Computed values

HSE06 run on Mg₃CdTe₄ (#215), potassium-for-cadmium substitution, an ordered alloy finished: K–Te nearest-neighbour bond length for charge +1 = 3.30 Å, off-center distance of the K dopant, charge state +1 = 0.80 Å, K–Te nearest-neighbour bond length for charge 0 = 3.23 Å, off-center distance of the K dopant, charge state 0 = 0.47 Å, K–Te nearest-neighbour bond length for charge -1 = 3.19 Å, off-center distance of the K dopant, charge state -1 = 0.04 Å